Simulation summary

| formula | system | functional | remark | log10(k_−1/s⁻¹) for the reverse step at 250 °C | log10 of the fraction of impinging molecules that react at 250 °C |
|---|---|---|---|---|---|
| W(110) (clean surface) | reaction C6H13S* + H2O → HexSH + OH* at a full inhibitor layer of hexanethiol (bound by HexSH → C6H13S* + ½ H2; 6.1 per nm²), 1.48 nm² cell, gas at 10 Pa | transition-state theory on r2SCAN+rVV10 | this method missed its lab check on layers' densities and losses; a higher saddle may lie on the way; an unconfirmed saddle; the reference surface relaxed to a lower form; the saddle may be that of another motion; with estimated vibrations | 11.9 | -18.3 |